Calculated properties

We ran HSE06 on an O vacancy in amorphous InGaZnO4 of low density (5.24 g/cm³) (168-atom sample no. 3, Fermi level at the conduction band minimum, against ½O2) (remark: a learned potential made the glass; not checked against measurements) and found that its minimum formation energy among the sites for charge 0 is 2.16 eV.